At the optB86b-vdW level, tetragonal Nb1 Pd1 Ti2 (space group P4/mmm) shows a density of states within about 0.2 eV of the Fermi energy of 0.879 states/eV per atom and a Fermi velocity averaged over the Fermi surface of 3.578 10⁵ m/s.
At the HSE06 level, hexagonal C1 Cr1 Ga1 Nb1 (space group P63mc) shows a density of states within about 0.2 eV of the Fermi energy of 0.393 states/eV per atom.
At the WC level, the (100) surface of LaNi2BiAs (space group P4/nmm) (8.8 Å film) (remark: doubtful: the cells may differ in a second way, such as a distortion that only some of them made, so their differences needn't come from the stated change) shows a density of states within about 0.2 eV of the Fermi energy of 0.705 states/eV per atom.
According to HSE06, the (11-20) surface of Hf3Co2NiSi3 (space group P3m1) (3.9 Å film) has a density of states within about 0.2 eV of the Fermi energy of 0.424 states/eV per atom.
At the rVV10 level, the (0001) surface plane of rhombohedral Rh (rhodium metal) (space group R-3m) (19.6 Å slab) shows a density of states within about 0.2 eV of the Fermi energy of 1.670 states/eV per atom.
At the PBEsol level, rhombohedral Au1 In1 Pd2 Sc4 (space group R-3m) shows a density of states within about 0.2 eV of the Fermi energy of 0.754 states/eV per atom, a G_VRH of 33.23 GPa, a modulus of elasticity (Hill average) of 90.39 GPa, a C11 of 158.9 GPa, a C12 of 91.48 GPa and a C13 of 75.86 GPa.
At the PBEsol level, the (11-20) surface of Ca4Ag2InGa (space group R-3m) (5.2 Å film) (remark: doubtful) shows a density of states within about 0.2 eV of the Fermi energy of 0.714 states/eV per atom.
According to PBEsol, tetragonal Al1 Mo1 Rh2 (110) (space group P4/mmm) (9.9 Å slab) has a density of states within about 0.2 eV of the Fermi energy of 0.774 states/eV per atom.
At the MGGAC level, a (10-10)-oriented slab of Al6 Cu3 Sr2 (about 13 Å thick, orientation given in the ordered crystal's axes, with nickel in place of the outermost copper) shows a density of states within about 0.2 eV of the Fermi energy of 0.407 states/eV per atom.
At the r²SCAN+D3(BJ) level, a 2D form of monoclinic S4 Sn1 V1 (space group C2/m) (2-layer-thick film) shows a density of states within about 0.2 eV of the Fermi energy of 0.269 states/eV per atom, a spin polarisation near the Fermi level of 81.87 % and a largest local spin magnetic moment μ_spin of 1.153 μ_B.
At the HSE06 level, a (100)-oriented slab of Ga1 Mg2 Pt1 Sr1 (around 9 Å in thickness) shows a density of states within about 0.2 eV of the Fermi energy of 0.439 states/eV per atom.
According to r2SCAN, a (11-20)-oriented slab of ordered W0.5Mo0.5Ge (thickness ≈ 10 Å, As substituted for the outermost Ge) has a density of states within about 0.2 eV of the Fermi energy of 0.584 states/eV per atom.